Calculated properties

Task: estimate the N12 result for 2H-niobium disulfide (P6_3/mmc, no. 194) (+1.5% biaxial strain parallel to (0001)).
Answer: density of states within about 0.2 eV of the Fermi energy 0.990 states/eV per atom

Q: What does PBEsol+D3(BJ) give for In2SSe2 (Cc) (remark: doubtful: it includes the strain energy of another functional's geometry)?
A: The ΔH_f is -0.49 eV/atom.

Task: estimate the HSE result for K3SeO4F (P-43m, no. 215).
Answer: calculated E_g 6.21 eV

Task: estimate the PBEsol+U result for copper nitride (Pm-3m, no. 221) (sheared by +3.6% between the [001] and [110] axes).
Answer: calculated min. direct gap 1.563 eV
Experimentally, Cu3N (Pm-3m) has a smallest direct gap of 2.15 eV (film, deposited in pure N2 at 5.0 Pa, Tauc plot).

Q: What does DFT-LDA give for chromium antimonate (Cmmm, no. 65)?
A: The ΔH_f is -1.82 eV/atom.

Task: estimate the r²SCAN result for SrPbCr2O8 (I-4m2, no. 119).
Answer: ΔH_f -2.15 eV/atom

Task: estimate the MACE-MPA-0 (machine-learned potential) result for Co2PdSi2 (P4/mbm, no. 127) (+1.2% biaxial strain parallel to (100)).
Answer: volume per atom 11.8 Å³ per atom

Task: estimate the TASK result for C10H16N2O2 (P-1, no. 2).
Answer: calculated E_g 3.83 eV

Task: estimate the r²SCAN result for FePdS2 (P-6m2) (at 4 GPa).
Answer: total magnetic moment per atom 0.61 μB/atom

Q: What does OFR2 give for silver aluminum selenide (P4_2/m, no. 84)?
A: The ΔH_f is -0.57 eV/atom.

Q: What does vdW-DF-C09 give for In4GaSb5 (I-4, no. 82)?
A: The volume per atom is 34.0 Å³ per atom.

Task: estimate the HSE result for CaSr3Pd (I4mm, no. 107).
Answer: ΔH_f -0.32 eV/atom

Q: What does HSEsol give for ZrMn4In (F-43m, no. 216) (magnetic configuration: parallel)?
A: The total magnetic moment per atom is 2.20 μB/atom.

Task: estimate the r2SCAN+SOC result for Hf3VS8 (R-3m, no. 166).
Answer: total magnetic moment per atom 0.08 μB/atom

Q: What does DFT-LDA give for TiPt2S6 (P-31m, no. 162) (remark: doubtful: it includes the strain energy of another functional's geometry)?
A: The ΔH_f is -0.74 eV/atom.

Q: What does PET-MAD-S 1.6 (machine-learned potential) give for Al6PAs5 (R3, no. 146)?
A: The volume per atom is 22.5 Å³ per atom.

Q: What does r²SCAN give for K6OSe2 (P-3m1, no. 164)?
A: The ΔH_f is -1.25 eV/atom.

Q: What does BEEF-vdW give for HfMnRhGe (F-43m, no. 216)?
A: The isotropic aggregate V_P is 5.054 km s⁻¹, the aggregate shear-wave velocity V_S is 2.653 km s⁻¹ and the elastic Debye temperature θ_D is 360.0 K.

Task: estimate the GGA-PBEsol result for Cs3Cu2I (P4/mmm).
Answer: ΔH_f -0.20 eV/atom

Task: estimate the rev-vdW-DF2 result for Ti4S5Se2Te (P3m1, no. 156) (fixed Mo4S5Se2Te cell).
Answer: density of states within about 0.4 eV of the Fermi energy 0.626 states/eV per atom, degree of spin polarisation around E_F 3.58 % and maximum spin magnetic moment on a single atom 0.212 Bohr magnetons

Task: estimate the r2SCAN+D3(BJ) result for C6H14AgN4O12 (P-1, no. 2) (+2% biaxial strain parallel to (001)).
Answer: distance from silver to the furthest atom in its first coordination sphere 2.193 Å and ε_zz (z normal to the (001) plane) -1.503 %

Q: What does GGA-PBEsol give for PbSi3 (P3m1, no. 156)?
A: The calculated E_g is 0.00 eV.

Task: estimate the r²SCAN result for Pt2In (P6_3/mmc, no. 194) (-2% biaxial strain parallel to (0001)).
Answer: volume per atom 16.5 Å³ per atom

Q: What does AM05 give for CoCuO4 (I4_1md, no. 109)?
A: The density of states within about 0.4 eV of the Fermi energy is 0.725 states/eV per atom, the degree of spin polarisation around E_F is -20.15 % and the maximum spin magnetic moment on a single atom is 0.898 Bohr magnetons.

Q: What does GGA-PBEsol give for GaHfZr2N4 (P2/m, no. 10)?
A: The elastic Debye temperature θ_D is 549.9 K.

Task: estimate the rev-vdW-DF2 result for Ge2BiSc3Te8 (Pm) (+1.5% uniaxial strain along [010], other dimensions held).
Answer: energy difference ΔE with respect to the unstrained lattice 1.364 meV atom⁻¹ and uniaxial stress (tension positive) 1.013 GPa

Task: estimate the r2SCAN+rVV10 result for ZrSnPt2Se8 (P1, no. 1).
Answer: reciprocal of the direction-averaged inverse hole effective mass 0.819 m_e and total energy with respect to the P2/m-ordered phase -16.93 meV atom⁻¹

Q: What does PET-OMAD-S (machine-learned potential) give for Na4TeO5 (I4, no. 79) (-0.5% biaxial strain parallel to (110))?
A: The energy difference ΔE with respect to the unstrained lattice is 0.195 meV atom⁻¹ and the average in-plane stress (σ_xx + σ_yy)/2 (tensile > 0) is -0.489 GPa.

Q: What does GFN1-xTB (tight binding) give for Sn4CSi3 (Amm2, no. 38) (-0.5% biaxial strain parallel to (001))?
A: The volume per atom is 23.2 Å³ per atom.

Task: estimate the HSE result for Ga6AlN2As5 (Cm, no. 8) (uniaxially strained by -3.6% along [010], zero transverse strain).
Answer: avg. NN distance r_NN 2.201 Å, shortest Ga–neighbor distance in the first coordination shell 1.999 Å and distance from gallium to the furthest atom in its first coordination sphere 2.429 Å

Q: What does r2SCAN+D3(BJ) give for C12H12N2Te2 (P-1, no. 2) (uniaxial strain ε = +1.2% along [001])?
A: The distance from hydrogen to the furthest atom in its first coordination sphere is 1.094 Å.

Task: estimate the optB86b-vdW result for CrPt2Sn (Fm-3m, no. 225) (remark: not the ground state).
Answer: density of states within about 0.2 eV of the Fermi energy 0.631 states/eV per atom, mean carrier speed at the Fermi energy 5.020 10⁵ m/s, degree of spin polarisation around E_F 27.64 % and maximum spin magnetic moment on a single atom 3.221 Bohr magnetons